First-principles data

We ran HSE06-D3(BJ)//r2SCAN+rVV10 on (1,3-cyclohexadiene)(p-cymene)ruthenium adsorbed on a full inhibitor layer of (dimethylamino)trimethylsilane (bound by SiMe3(NMe2) + H* → SiC3H9* + C2H7N; 2.8 per nm²), less one molecule per cell, on amorphous SiO₂ with 4.1 OH/nm² (1.45 nm² periodic slab model) (remark: not checked against measurements; one patch of a glass that a learned potential made; the slab has a lower form) and found that its ΔE_ads for the molecularly adsorbed state (negative = stable) is -0.96 eV.
When RuO4 adsorbed on a full inhibitor layer of acetic acid (bound by AcOH + NH2* → C2H3O2* + NH3; 4.3 per nm²) on a-Si₃N₄ surface bearing 4.3 NH₂ groups and 4.3 NH groups per nm² (1.16 nm² periodic slab model) is calculated with optB88-vdW//r2SCAN+rVV10 (remark: not checked against measurements; one patch of a glass that a learned potential made; the slab has a lower form), the ΔE_ads for the molecularly adsorbed state (negative = stable) is -0.72 eV.